- the transition state of the gas-phase reaction HCl + Si(OCH3)(OSiH3)3 → CH3OH + SiCl(OSiH3)3, singlet path; second reactant: a molecular model of a methoxy group; surface modeled: silica: ωB97X-D3(BJ) r_H–Cl (breaking bond) 2.09 Å, Mayer bond index of the breaking H···Cl bond 0.12, r_Si–O (breaking bond) 1.87 Å, Mayer bond index of the breaking Si···O bond 0.70, bond-forming H···O distance 0.98 Å, Mayer bond order (MBO) of the H–O bond being formed 0.86
- reactant adduct in the vapor-phase protolysis step RhCl3 + HI → RhCl2I + HCl, singlet state: ωB97X-D3(BJ) r(H–Cl) for the bond made in the reaction 3.72 Å, Mayer bond order for the hydrogen–chlorine bond established in the course of the reaction 0.00
- the transition state of the gas-phase reaction SiCl(CH3)3 + Si(NH2)4 → Si(CH3)3(NHSi(NH2)3) + HCl, singlet path, step 2 of 2; second reactant: a molecular model of an amino group; surface modeled: silicon nitride: ωB97X-D3(BJ) r(H–Cl) for the bond made in the reaction 1.45 Å, Mayer bond order for the hydrogen–chlorine bond established in the course of the reaction 0.69
- reactant adduct in the vapor-phase protolysis step AlCl3 + HCOOH → Al(HCOO)Cl2 + HCl, singlet state: ωB97X-D3(BJ) r(H–Cl) for the bond made in the reaction 2.02 Å, Mayer bond order for the hydrogen–chlorine bond established in the course of the reaction 0.18
- the reactant complex of the gas-phase protolysis WCl5 + CH3OH → W(CH3O)Cl4 + HCl, doublet: ωB97X-D3(BJ) r(H–Cl) for the bond made in the reaction 2.60 Å, Mayer bond order for the hydrogen–chlorine bond established in the course of the reaction 0.03
- transition state for conversion of NbCl5 and H2O2 into Nb(OOH)Cl4 and HCl by homogeneous vapor-phase protonolysis, on the singlet potential energy surface: ωB97X-D3(BJ) bond-forming H···Cl distance 1.44 Å, Mayer bond order (MBO) of the H–Cl bond being formed 0.65
- reactant complex of the gas-phase protolysis MoO2Cl2 + HN(CH3)2 → MoO2(N(CH3)2)Cl + HCl, spin singlet: ωB97X-D3(BJ) r(H–Cl) for the bond made in the reaction 2.62 Å, Mayer bond order for the hydrogen–chlorine bond established in the course of the reaction 0.00
- saddle point for the gas-phase BCl$_3$ + HI → BCl$_2$I + HCl protonolysis reaction, on the S = 0 spin surface: ωB97X-D3(BJ) bond-forming H···Cl distance 1.57 Å, Mayer bond order (MBO) of the H–Cl bond being formed 0.43
- the reactant complex of the gas-phase reaction WCl5 + HOSiH2OSiH2OH → W(OSiH2OSiH2OH)Cl4 + HCl, doublet; second reactant: a molecular model of a pair of neighbouring silanols; surface modeled: silica: ωB97X-D3(BJ) r(H–Cl) for the bond made in the reaction 2.82 Å, Mayer bond order for the hydrogen–chlorine bond established in the course of the reaction 0.00
- the reactant complex of the gas-phase protolysis InCl3 + HI → InCl2I + HCl, singlet: ωB97X-D3(BJ) r(H–Cl) for the bond made in the reaction 3.15 Å, Mayer bond order for the hydrogen–chlorine bond established in the course of the reaction 0.00
- gas-phase silylation TS for CoCl$_2$ + SiH$_4$ → Co(SiH$_3$)Cl + HCl, quartet path: ωB97X-D3(BJ) bond-forming H···Cl distance 1.42 Å, Mayer bond order (MBO) of the H–Cl bond being formed 0.61
- transition state for formation of Rh(SiHCl2)(PF3)2 and HCl from RhCl(PF3)2 and SiH2Cl2 by homogeneous vapor-phase silylation, step 2 of 2 on the singlet surface: ωB97X-D3(BJ) r(H–Cl) for the bond made in the reaction 1.61 Å, Mayer bond order for the hydrogen–chlorine bond established in the course of the reaction 0.43
- reactant complex (RC) for NbCl$_5$ + CH$_3$CH(CH$_3$)OH → Nb(CH$_3$CH(CH$_3$)O)Cl$_4$ + HCl (protolysis, gas phase), spin singlet: ωB97X-D3(BJ) r(H–Cl) for the bond made in the reaction 2.63 Å, Mayer bond order for the hydrogen–chlorine bond established in the course of the reaction 0.00
- transition state for formation of Rh(SiH3)Cl2 and HCl from RhCl3 and SiH4 by homogeneous vapor-phase silylation, triplet pathway: ωB97X-D3(BJ) bond-forming H···Cl distance 1.84 Å, Mayer bond order (MBO) of the H–Cl bond being formed 0.25
- saddle point for the gas-phase WCl$_5$ + CH$_3$OH → W(CH$_3$O)Cl$_4$ + HCl protonolysis reaction, on the S = 1/2 spin surface: ωB97X-D3(BJ) bond-forming H···Cl distance 1.45 Å, Mayer bond order (MBO) of the H–Cl bond being formed 0.66
- gas-phase TS for WCl$_5$ + Si(OOH)(OSiH$_3$)$_3$ → W(OOSi(OSiH$_3$)$_3$)Cl$_4$ + HCl, doublet path; second reactant: a molecular model of a hydroperoxide; surface modeled: silica: ωB97X-D3(BJ) bond-forming H···Cl distance 1.44 Å, Mayer bond order (MBO) of the H–Cl bond being formed 0.65
- reactant complex (RC) for WCl$_5$ + CH$_3$CH(CH$_3$)OH → W(CH$_3$CH(CH$_3$)O)Cl$_4$ + HCl (protolysis, gas phase), spin doublet: ωB97X-D3(BJ) r(H–Cl) for the bond made in the reaction 2.65 Å, Mayer bond order for the hydrogen–chlorine bond established in the course of the reaction 0.02
- the gas-phase reaction C6H5NH2 + SiCl(OSiH3)3 → HCl + Si(OSiH3)3(NHC6H5), second reactant: a molecular model of a chloride; surface modeled: silica: ωB97X-D3(BJ) length of the newly formed H–Cl bond in the first product 1.28 Å, Mayer bond index for the H-Cl bond formed in the first product 0.99, r(Si–N) for the bond formed in the second product 1.71 Å, Mayer bond order of the second product's new silicon–nitrogen bond 1.18, Hirshfeld partial charge on Si at the reaction center of the second product 0.59 e
- the reactant complex of the gas-phase protolysis RhCl(CO)2 + N2H4 → Rh(NH2NH)(CO)2 + HCl, singlet: ωB97X-D3(BJ) r(H–Cl) for the bond made in the reaction 2.62 Å, Mayer bond order for the hydrogen–chlorine bond established in the course of the reaction 0.05
- post-reaction complex of the gas-phase protolysis Al(CH$_3$)$_2$Cl + HI → Al(CH$_3$)$_2$I + HCl, spin singlet: ωB97X-D3(BJ) r(H–Cl) for the bond made in the reaction 1.29 Å, Mayer bond order for the hydrogen–chlorine bond established in the course of the reaction 0.92
- SiCl(CH$_3$)$_3$ + HOSiH$_2$OSiH$_2$OH → Si(CH$_3$)$_3$(OSiH$_2$OSiH$_2$OH) + HCl transition state (gas phase), singlet path; second reactant: a molecular model of a pair of neighbouring silanols; surface modeled: silica: ωB97X-D3(BJ) bond-forming H···Cl distance 2.09 Å, Mayer bond order (MBO) of the H–Cl bond being formed 0.12
- the transition state of the gas-phase reaction SiCl(CH3)3 + Si(OOH)(OSiH3)3 → Si(CH3)3(OOSi(OSiH3)3) + HCl, singlet path; second reactant: a molecular model of a hydroperoxide; surface modeled: silica: ωB97X-D3(BJ) bond-forming H···Cl distance 1.99 Å, Mayer bond order (MBO) of the H–Cl bond being formed 0.16
- intermediate complex in the gas-phase protolytic reaction between NbCl$_5$ and N$_2$H$_4$ forming Nb(NH$_2$NH)Cl$_4$ and HCl, singlet spin state, no reacting bonds other than H–N (old) and Nb–N (new): ωB97X-D3(BJ) r(H–Cl) for the bond made in the reaction 1.95 Å, Mayer bond order for the hydrogen–chlorine bond established in the course of the reaction 0.29
- the reactant complex of the gas-phase protolysis NbCl5 + HCOOH → Nb(HCOO)Cl4 + HCl, singlet: ωB97X-D3(BJ) r(H–Cl) for the bond made in the reaction 2.09 Å, Mayer bond order for the hydrogen–chlorine bond established in the course of the reaction 0.14